First-principles data

r2SCAN+U+rVV10 gives Rb3Ag2FeCl9 (space group P-3m1, #164) an Ag atomic magnetic moment μ(Ag) of -0.16 μB and a Fe atomic magnetic moment μ(Fe) of 3.97 μB. r2SCAN+rVV10 predicts that Tl3U3VS8 (space group R-3m, #166) has a U atomic magnetic moment μ(U) of 2.17 μB and a V atomic magnetic moment μ(V) of 2.30 μB. r²SCAN predicts that Na2Cr2US6 (space group C2/m, #12) has a Cr atomic magnetic moment μ(Cr) of 2.83 μB and a U atomic magnetic moment μ(U) of 1.89 μB. r2SCAN+rVV10 predicts that La6CN2 (space group C2/m, #12) has a C atomic magnetic moment μ(C) of -0.05 μB. r²SCAN predicts that CeY2PuSe4 (space group P2/m, #10) has a Ce atomic magnetic moment μ(Ce) of 1.11 μB and a Pu atomic magnetic moment μ(Pu) of 5.25 μB. r²SCAN gives In2Rh2O7 (space group Fd-3m, #227) a Rh atomic magnetic moment μ(Rh) of 0.53 μB. r²SCAN gives Yb2FeAl3 (space group R-3m, #166) an Yb atomic magnetic moment μ(Yb) of -0.04 μB, a Fe atomic magnetic moment μ(Fe) of 2.85 μB and an Al atomic magnetic moment μ(Al) of -0.04 μB. r²SCAN gives Y12Ni6Ge (space group Im-3, #204) a Ni atomic magnetic moment μ(Ni) of 0.06 μB. r²SCAN gives BaCa3Ir (space group P6_3/mmc, #194) a Ba atomic magnetic moment μ(Ba) of 0.14 μB and an Ir atomic magnetic moment μ(Ir) of 0.06 μB. r²SCAN predicts that Zr4AuSnC2 (space group P-6m2, #187) has an Au atomic magnetic moment μ(Au) of 0.04 μB. r²SCAN gives TiV4Fe5 (space group P4/mmm, #123) a Ti atomic magnetic moment μ(Ti) of -0.80 μB. r²SCAN gives KHgCdF6 (space group P312, #149) a Hg atomic magnetic moment μ(Hg) of 0.28 μB and a F atomic magnetic moment μ(F) of 0.12 μB.